compound; symmetry; system; method; result; experimental value
Co3Ga5La8O24; No. 148; -; r2SCAN+U; heat of formation -2.87 eV per atom; -
InVO4; Cmcm; -; r2SCAN+rVV10; "ρ 4.77 g/cm^3; ΔE vs. competing phases -57 meV per atom; cohesive energy (E_coh) 5.48 eV per atom"; InVO4 (phase not stated): density 4.61 g/cm³ (crystalline phase)
Ag3Br3Cs2Te; No. 11; -; a learned potential, on a structure that the potential relaxed and DFT didn't; "mean atomic volume of the structure optimised with a machine-learned potential and not with DFT 30.50 Å^3/atom; MLIP formation energy (MLIP-relaxed structure, no DFT relaxation) -1.015 eV per atom; MLP-predicted formation energy with respect to competing phases for a structure relaxed by the MLP only, without DFT 39 meV per atom"; -
cubic BN, doped with 10^20 cm⁻³ Be, grown at 1700 °C with anion share 1; -; -; VASP (PBEsol with hybrid band edges); "base-10 logarithm of the hole concentration per cm³ 16.69; log10 of the number of compensating elementary charges per cm³ 19; supersaturation expressed as a chemical potential difference 0.952 eV"; -
Cu3Sb4S8; Pm; -; GGA-PBE; volume per atom 23.5 Å^3/atom; -
Al3LaPd2; No. 191; (0001)-oriented surface; RPBE; dissociative chemisorption energy of CH4 with fragments on neighbouring sites at the RPBE level 1.02 eV; -
O9Si2V2; No. 8; -; r²SCAN; computed minimum vertical gap between the valence and conduction bands 3.79 eV; -
Bi2F7K; No. 166; -; HSE; computed energy band gap 5.94 eV; -
AgMg2Pd; No. 123; (001)-oriented surface; r2SCAN+rVV10; specific surface energy 1.20 J/m²; -
NaBaH3; Pm-3m; -; a calculation of Eu²⁺'s light (r2SCAN+U ΔSCF and a learned potential's force constants); spectral width of Eu(II) luminescence at 300 K 533 meV; -
NbOsP; No. 62; -; r²SCAN; volume per atom 14.3 Å^3/atom; -
CuS2Zn; No. 156; (0001)-oriented surface; r²SCAN; specific surface energy 0.22 J/m²; -